Calculated properties

r²SCAN gives the N interstitial (Nᵢ) in zinc-blende Ge₀.₅Si₀.₅ (space group F4̄3m) (ordered structure, -1 charge state) a shortest N–Si interatomic distance of 1.70 Å, a spring constant for stretching between nitrogen and the closest silicon atom of 21.1 eV/Å², a distance between N and its 2nd closest neighboring Si atom of 1.79 Å, a radial N–Si force constant kr (2nd closest neighbouring Si atom) of 10.7 eV/Å², a shortest N–Ge interatomic distance of 1.92 Å and a spring constant for stretching between nitrogen and the closest germanium atom of 12.7 eV/Å².
PBEsol + Boltzmann transport with a constant mean free path gives Zr5GaSn3 (space group P63/mcm) (r2SCAN structure) (remark: not checked against measurements) a Δρ⊥/ρ0 (orbital, averaged over three axes, Bλ = 100 T·nm) of 4.5 %, a Δρ⊥/ρ0 (orbital, averaged over three axes, Bλ = 1000 T·nm) of 89 %, an orbital Δρ/ρ (B ∥ I, three-axis average, Bℓ = 100 T nm) of 2.0 % and an orbital Δρ/ρ (B ∥ I, three-axis average, Bℓ = 1000 T nm) of 29 %.
r2SCAN with half a core hole predicts that an O atom (neighbours Zn at 1.97 Å (which has 4 O), In at 2.17 Å (6 O), In at 2.17 Å (6 O), In at 2.22 Å (5 O)) in amorphous In-Zn mixed oxide with a molar In-to-Zn ratio of 1:1 (pristine structure from quench run 3, 1 eV line broadening, absolute energy scale set by the measured peak of ZnO) (remark: such values missed their lab check; a learned potential made the glass) has a photon energy at which the O K-edge absorption cross section first reaches 0.25 Mb of 531.56 eV, an O K-edge XAS intensity-weighted average energy (IWAE, 528–548 eV) of 538.66 eV, an energy of the 1st of 3 peaks in the oxygen K-edge X-ray absorption spectrum of 533.8 eV, a hν at the 2nd of 3 O K-edge absorption maxima of 538.7 eV and an O K-edge absorption peak energy (3rd of 3 peaks) of 546.9 eV.
PBEsol predicts that wz-AlN:Ca,Ti with 16.7% Ca and 16.7% Ti as percentages of all cation sites ((0001) layer biaxially strained by +1%, one quasi-random Al₃₂Ca₈Ti₈N₄₈ structure, one polar domain) (remark: not checked against measurements) has a piezoelectric stress constant e33 of 1.85 C/m², a piezoelectric stress constant e31 of -0.54 C/m², a piezoelectric stress constant e15 of -0.24 C/m² and an effective piezoelectric stress coefficient e31,f of a clamped film of -1.55 C/m².
r2SCAN ΔSCF gives a complex of a C-for-O substitution and an Al-for-Si substitution (C_{O}–Al_{Si}) in α-quartz silica (space group P3₂21) (charge +3, atom: Al with 4 O at 1.67 to 1.94 Å and 1 Si at 2.63 Å, part of the defect) (remark: such values missed their lab check, which had only other elements) an Al 2p core-level binding energy shift relative to substitutional Al on the Si site in charge state -1 of 5.36 eV, an initial-state contribution to the Al 2p core-level shift relative to substitutional Al on the Si site in charge state -1 of 5.38 eV and a final-state contribution to the Al 2p core-level shift relative to Al on the Si site in charge state -1 of -0.02 eV.
HSE06 on r2SCAN geometries predicts that an O atom (bonded to 1 In, 2 Ga and 1 Zn; 3.40 Å from the defect) at interstitial H (charge -1; as a hydroxyl; nearest metals Ga at 2.4 Å, Zn at 2.4 Å, Ga at 2.6 Å, In at 2.8 Å and Zn at 2.9 Å) in amorphous In-Ga-Zn oxide (In:Ga:Zn = 2:2:1) (remark: such values missed their lab check; a learned potential made the glass; it may ionize in a larger cell; metals trap two of the electrons, and in HSE06 such forms are almost never as stable as charge +1) has a ¹⁷O quadrupolar coupling constant C_Q of -3.32 MHz.
optB88-vdW//r2SCAN+rVV10 gives the reaction [C4H9S]* + MoO2Cl2 → Cl* + [C4H9S]MoO2Cl* at a full inhibitor layer of butanethiol (bound by BuSH → C4H9S* + ½ H2; 5.7 per nm²) on bare Ru(0001) slab (1.57 nm² periodic slab model) (remark: not checked against measurements) an adsorbed-product state energy with respect to the isolated reactants of -0.76 eV.
r2SCAN on HSE06 geometries gives a Sb-for-Zr substitution (Sb_{Zr}) in monoclinic zirconia (space group P2₁/c) (charge 0, spin 1/2, about C1 symmetry, nucleus: O with 3 Zr at 2.16 to 2.28 Å and 1 Sb at 2.23 Å, 2.23 Å from the atom with the most spin) (remark: this charge is never the stable one; in a test radical the isotropic part was over 25% off the all-electron value) a ¹⁷O isotropic hyperfine coupling constant of -50.3 MHz and a ¹⁷O anisotropic HFCC A_aniso (A∥ = A_iso + 2A_aniso) of -13.7 MHz.
HSE06 on r2SCAN geometries gives an O atom (bonded to 1 In, 1 Ga and 1 Zn; 2.92 Å from the defect) at an O vacancy holding one H (charge -1; as H on metal; the missing O was bonded to 2 In and 2 Zn; nearest metals Zn at 1.5 Å, Zn at 2.1 Å, In at 2.5 Å, In at 2.5 Å and In at 2.9 Å) in amorphous In-Ga-Zn oxide (In:Ga:Zn = 2:1:1) (remark: such values missed their lab check; a learned potential made the glass; it may ionize in a larger cell; metals trap two of the electrons, and in HSE06 such forms are almost never as stable as charge +1; includes a lasting rearrangement of the glass) a ¹⁷O quadrupolar coupling constant C_Q of 4.65 MHz.
rev-vdW-DF2//PBE0-D3(BJ) gives the gas-phase reaction Si(CH3)3(N(C(CH3)(NCH3))(CH3)) → Si(CH3)3(NC(CH3)(NCH3)) + CH3 (remark: not checked against measurements; a species has a lower, rearranged form) a ΔHr(T = 298 K) of 322.2 kJ mol⁻¹.
HSE06 gives Lu-doped wurtzite GaN with Lu on 8.33% of cation sites (zero external stress, random alloy modelled by one Ga₄₄Lu₄N₄₈ SQS, no domain walls) (remark: not checked against measurements) a piezoelectric stress constant e33 of 1.02 C/m², a piezoelectric stress constant e31 of -0.46 C/m², a piezoelectric stress constant e15 of -0.28 C/m² and an effective piezoelectric stress coefficient e31,f of a clamped film of -0.79 C/m².
CCSD(T)//ωB97X-D3(BJ) gives the gas-phase dissociative electron attachment e⁻ + AlCl2(OEt) → AlCl2⁻ + OEt (remark: not checked against measurements; a structure keeps a stray imaginary mode) a 0 K thermochemical threshold energy of 2.58 eV.
ωB97M-V//r2SCAN+rVV10 gives (cyclopentadienyl)trimethoxohafnium adsorbed on AlN(0001), with NH2 on three in four of the top Al atoms and NH3 on the rest (1.00 nm² cell) (remark: not checked against measurements; the polar slab has an unscreened field) a non-dissociative adsorption energy (negative if bound) of -0.88 eV.
r2SCAN+rVV10 predicts that (La, Ta) co-doped monoclinic Hf₀.₅Zr₀.₅O₂ (P21/c) with 12.5% La and 12.5% Ta on the cation sites (stress-free, Hf₁₂Zr₁₂La₄Ta₄O₆₄ SQS supercell, one configuration) (remark: not checked against measurements) has an orientationally averaged ε∞ of 4.86.
PBE0-D3(BJ)//ωB97X-D3(BJ) gives the gas-phase ion-pair formation e⁻ + Si(OH)(OEt) → Si(OH)⁺ + OEt⁻ + e⁻ (remark: not checked against measurements) a 0 K thermochemical threshold energy of 9.85 eV.
PBEsol gives Ce-substituted Pca2₁ Hf₀.₅Zr₀.₅O₂, 6.25% of cation sites ((111) film, -3% biaxial strain, Hf₁₅Zr₁₅Ce₂O₆₄ SQS cell, homogeneous polarization switching via Pbcm with O crossing the cation planes) (remark: the same calculation in r2SCAN+rVV10 missed its lab check; real films switch at far lower fields) a theoretical intrinsic coercivity from the steepest slope of the polarization-reversal path, forward of 16.0 MV/cm and an intrinsic coercive field from max. dE/dP along the path, backward switching of 14.5 MV/cm.